With DFT (r2SCAN), we obtain for ZnSO4 (space group P3_121) a calculated VBM–CBM gap of 5.17 eV. With hybrid DFT (HSE06), we obtain for Ba2TeO3 (space group Imm2) a calculated VBM–CBM gap of 1.11 eV. Calculations on CsBrCl2 (space group Pa-3) with r2SCAN+rVV10 yield a calculated VBM–CBM gap of 2.95 eV. Calculations on CuCrO(AsO4) (space group C2/c) with r2SCAN+U yield a calculated VBM–CBM gap of 1.15 eV. With hybrid DFT (HSE06), we obtain for Th3Ni3Sb4 (space group I-43d) a calculated VBM–CBM gap of 1.01 eV. With optB86b-vdW, we obtain for RbSbSe3 (space group P-1) a calculated VBM–CBM gap of 0.83 eV. With hybrid DFT (HSE06), we obtain for KCaLaWO6 (space group F-43m) a calculated VBM–CBM gap of 4.07 eV. With hybrid DFT (HSE06), we obtain for Al(CO3)(OH) (space group Cc) a calculated VBM–CBM gap of 7.05 eV. With hybrid DFT (HSE06), we obtain for VNICl3 (space group P-1) a calculated VBM–CBM gap of 2.39 eV. Calculations on Sr2GaTaO6 (space group C2/m) with DD-r2SCANH with spin-orbit coupling yield a calculated VBM–CBM gap of 6.64 eV. With hybrid DFT (HSE06), we obtain for K2Ag2ZrTe4 (space group C222) a calculated VBM–CBM gap of 1.97 eV. With DD-r2SCANH with spin-orbit coupling, we obtain for chalcopyrite CuGaS2 (space group I-42d) a calculated VBM–CBM gap of 2.23 eV. Experimentally, it has a band gap of 2.38 eV (chalcopyrite, 298 K). With hybrid DFT (HSE06), we obtain for rock-salt ScN (space group Fm-3m) a calculated VBM–CBM gap of 0.92 eV. Measurements on it find a band gap of 0.9 eV. Calculations on InSbTe3 (space group R3m) with HSE06+D3 yield a calculated VBM–CBM gap of 0.07 eV. Calculations on Zn3ScN3 (space group P6_3/mmc) with hybrid DFT (HSE06) yield a calculated VBM–CBM gap of 1.86 eV. With HSEsol, we obtain for Ba2CaMg3P4 (space group P-4m2) a calculated VBM–CBM gap of 1.16 eV. Calculations on Tl2CaTe2 (space group R-3m) with hybrid DFT (HSE06) yield a calculated VBM–CBM gap of 1.02 eV. With hybrid DFT (HSE06), we obtain for RbPbF3 (space group P2_13) a calculated VBM–CBM gap of 5.46 eV. Calculations on KYMgTe3 (space group Cmcm) with DFT (r2SCAN) yield a calculated VBM–CBM gap of 2.08 eV. With DFT (PBE), we obtain for LiTlO2 (space group Pna2_1) a calculated VBM–CBM gap of 0.70 eV. Calculations on Y6Co2Sn (space group Immm) with DFT (r2SCAN) yield a calculated VBM–CBM gap of 0.00 eV. Calculations on Sc3W15Au2 (space group P4/mmm) with DFT (PBE) yield a calculated VBM–CBM gap of 0.00 eV. With PBE0, we obtain for Li2Be(CO3)2 (space group C2) a calculated VBM–CBM gap of 7.58 eV. With HSE06 with spin-orbit coupling, we obtain for LuAgOSe (space group Ibca) a calculated VBM–CBM gap of 2.43 eV. Calculations on LiCaYF6 (space group P3) with hybrid DFT (HSE06) yield a calculated VBM–CBM gap of 10.42 eV. With DFT (r2SCAN), we obtain for alpha-CdIn2Se4 a calculated VBM–CBM gap of 1.35 eV. When it is measured, the band gap is 1.51 eV (α, indirect, absorption edge). With DFT (r2SCAN), we obtain for RhNbO4 (space group C2/m) (no spin) a calculated VBM–CBM gap of 0.23 eV. Calculations on NbFe2Al7 (space group Amm2) with DFT (PBEsol) yield a calculated VBM–CBM gap of 0.00 eV. With r2SCAN+rVV10, we obtain for Cs3As7 (space group P21/m) (no spin) a calculated VBM–CBM gap of 1.42 eV. Calculations on NaB2H7 (space group C2) with hybrid DFT (HSE06) yield a calculated VBM–CBM gap of 7.19 eV. Calculations on ordered PbZr0.5Ti0.5O3 (space group I4mm) with hybrid DFT (HSE06) yield a calculated VBM–CBM gap of 3.41 eV. With hybrid DFT (HSE06), we obtain for KPd2O3 (space group R-3m) a calculated VBM–CBM gap of 1.82 eV.